| Compound | Case | Theory | Remark | Result |
|---|---|---|---|---|
| V_O defect in the interface region of a-Al2O3 on a-InGaZn4O7 | 1.0 Å into the amorphous InGaZn4O7 from interface 1, total charge +2, reaction: H in the O vacancy + H on a nearby anion → the vacancy + H2 | r²SCAN | one path at one site in one model; only H's modes are counted; not checked against measurements | zero-point correction to the forward barrier (with hydrogen) -0.130 eV; zero-point correction to the forward barrier (with deuterium) -0.092 eV; zero-point correction to the reverse barrier (with hydrogen) 0.035 eV; zero-point correction to the reverse barrier (with deuterium) 0.024 eV; zero-point correction to the reaction energy (with hydrogen) -0.165 eV; zero-point correction to the reaction energy (with deuterium) -0.116 eV |
| fluorine incorporated in place of oxygen in an amorphous InGaZnO4 network quenched at 3 kelvin per picosecond | - | HISS | a learned potential made the glass; not checked against measurements; some sites trap no further electrons; some of its traps are shallow in r2SCAN, and may ionise in a larger cell | standard deviation over sites of the transition level (+1/-1) 0.24 eV |
| perovskite SrTiO3 with 2 Y for Ti and 1 O vacancy in 8 formula units | lowest arrangement found, stress-free, space group P1 | r2SCAN+rVV10 | not checked against measurements | share of O in the valence band edge 0.96; share of Ti in the conduction band edge 0.83; share of O in the conduction band edge 0.09; share of Y in the conduction band edge 0.05 |
| the reaction CHCHCHCHCHCH* → CHCHCHCHCHC* + H* on Al-terminated γ-TiAl(110) | - | rev-vdW-DF2 | this method missed its lab check | activation barrier from the adsorbed reactant 0.50 eV |
| hydroxylated wurtzite ZnO(0001) (5.6 bridging OH/nm²) | C atom (in C2H6In; bonded to 3 H and In; one of 2 alike) of reacted InMe3 (split into C2H6In (on O) and CH3 (on Zn)), at a coverage of 0.92/nm² | PBEsol ΔSCF on r2SCAN+rVV10 geometries | not checked against measurements; the slab has an unscreened polarization field; other products may be lower | core-level C 1s binding-energy shift (relative to C bonded to 3 H and In in gaseous InMe3) -2.44 eV |
| gas-phase reaction of IrCl(CO)2 with H2 giving the oxidative-addition product IrH2Cl(CO)2 | - | r2SCAN-D4//ωB97X-D3(BJ) | the same calculation in ωB97M-V missed its lab check on activation energies | transition-state enthalpy at 298 K (relative to the separated reactants, singlet path, step 2 of 2) -21.1 kJ/mol |
| Ga2O3 with an amorphous structure | O atom (bonded to 3 Ga; 3.02 Å from the defect) at an O vacancy holding two H (charge 0; as two H on metals; the missing O was bonded to 3 Ga; nearest metals Ga at 1.7 Å, Ga at 1.9 Å, Ga at 2.1 Å, Ga at 2.9 Å and Ga at 3.2 Å) | LAK on r2SCAN geometries | such values missed their lab check; a learned potential made the glass | quadrupole coupling C_Q of ¹⁷O 5.85 MHz |
| α-cristobalite SiO2(101) with single silanols (one OH per surface Si) at 4.9 per nm² | reaction O-SiHCl2* + H2O + H2O → O-SiHCl(OH)* + HCl + H2O (co-reactant's ligand exchange; following O-H* + SiHCl3 → O-SiHCl2* + HCl; the grafted Si is bonded to one O of the surface), in-plane supercell area 1.63 nm² | transition-state theory on HSE06-D3(BJ)//r2SCAN+rVV10 | r2SCAN+rVV10 missed its lab check on barriers; a higher saddle may lie on the way; the products lie above the transition state | log10 of the rate constant of crossing the barrier in s⁻¹ (from the adsorbed state, 100 °C) 4.2; log10 of the rate constant of crossing the barrier in s⁻¹ (from the adsorbed state, 200 °C) 5.8; log10 of the rate constant of crossing the barrier in s⁻¹ (from the adsorbed state, 300 °C) 6.8; log10 of the rate constant of crossing the barrier in s⁻¹ (from the adsorbed state, 400 °C) 7.6 |